Computed values

Formula  Space group  Case  Functional  Remark  Result
magnesium hafnate  C2/m, No. 12  -  SevenNet-0 (machine-learned potential)  -  shear modulus (Hill average) 35.57 GPa; Young's modulus (Hill average) 95.60 GPa; Poisson's ratio (Hill average) 0.344; longitudinal speed of sound in a polycrystal 4.875 km/s; transverse speed of sound in a polycrystal 2.378 km/s; elastic Debye temperature 336.2 K
Nb2LiNaO6  R3, No. 146  +1.5% shear deformation between [0001] and [11-20]  HSE06@PBE  -  theoretical band gap 5.97 eV
NiPtFe  P3m1, No. 156  +2% equibiaxial strain in (0001)  optB86b-vdW  -  magnetic moment 1.25 μB/atom
2H-SiC  P63mc  started as wurtzite  SevenNet-l3i5+D3(BJ) (machine-learned potential)  -  energy relative to the R3m structure 1.84 meV/atom
Ru2BiScO6  P4/mmm, No. 123  -  r²SCAN  doubtful  density of states within about 0.2 eV of the Fermi level 0.309 states/eV per atom
B1 lithium hydride  -  -  r²SCAN  -  theoretical smallest direct gap 3.636 eV
PtNiFe2B4  Pm, No. 6  -  PBEsol  -  shortest distance from B to its first shell of neighbours 1.834 Å; longest distance from B to its first shell of neighbours 2.283 Å
Ba2ZrSnO6  P4/mmm  P4/mmm order with 33% unlike pairs  BLYP  -  energy relative to the Fm-3m order 16.49 meV/atom
NbFeTe4  Pm, No. 6  -  rev-vdW-DF2  -  density of states within about 0.4 eV of the Fermi level 0.673 states/eV per atom
In3P2As  I-4m2  -  PBE+D4  -  volume 26.7 Å³/atom
HfLi8O6  R-3, No. 148  -  PBE+U  -  hole mass (harmonic mean over directions) 1.196 m_e
Ga3PAs2  I-4m2, No. 119  -  GFN1-xTB (tight binding)  -  shear modulus (Hill average) 30.83 GPa; Young's modulus (Hill average) 79.05 GPa; elastic constant C11 106.9 GPa; elastic constant C12 29.51 GPa; elastic constant C13 45.47 GPa; elastic constant C33 89.89 GPa